First-principles data

Q: What does r²SCAN give for BiCs4SbO5 [Cm] (remark: doubtful: the cell and its end members may not have kept one structure)?
A: The mixing energy relative to Cs4Sb2O5 and Cs4Bi2O5 in the Cm structure is -2.986 meV/atom.